DFT results

The band of the antisymmetric deformation of CH3 bonded to N (mixed with the antisymmetric deformation of CH3 bonded to Si; the lower in wavenumber of 2 such; 2 modes per cell) at the reacting site after the step SiMe3(NMe2) → SiMe3* + NMe2* on bare Ag(111) (1.2 nm² cell) was studied in r²SCAN+rVV10 (remark: the product may have lower forms), where its relative weight of the specified vibration in the band equals 62 %.

Within PBEsol ΔSCF on r²SCAN geometries, N$_{O}$–Ga$_{Hf}$ in ordered Hf$_{0.5}$Zr$_{0.5}$O$_{2}$ (space group Pc) (polar orthorhombic phase, Hf and Zr in alternate (001) planes, charge +2, on the O site with 2 Hf at 2.12 to 2.24 Å and 2 Zr at 2.15 to 2.26 Å, atom: N with 2 O at 1.44 to 1.47 Å, 1 Ga at 1.96 Å and 2 Zr at 2.44 to 2.84 Å, part of the defect) (remark: such values missed their lab check) is found to have a N 1s XPS chemical shift vs. N on the O site (q = -1) of 6.10 eV.

Rh on Zr's site in Pb2ZrTiO6 (space group R3m) was studied in DFT (r2SCAN) (remark: this charge state isn't settled), where its net atomic charge of Rh from Bader analysis, defect charge state +5 equals 1.91 e.

Ti$_{Hf}$–C$_{O}$ in o-hafnium oxide (space group Pca2$_{1}$) (charge +1, spin 1/2, on the O site with 3 Hf at a mean 2.10 Å, about C1 symmetry, nucleus: C with 1 O at 1.41 Å, 1 Ti at 1.94 Å and 1 Hf at 2.28 Å, part of the defect and with the most spin) was studied in r²SCAN on HSE06 geometries (remark: this charge is never the stable one; the electron may be partly the host's own; in a test radical the isotropic part was over 25% off the all-electron value), where its carbon-13 contact hyperfine coupling equals 120 MHz and its ¹³C anisotropic hyperfine parameter b (A∥ = a + 2b) equals 57.6 MHz.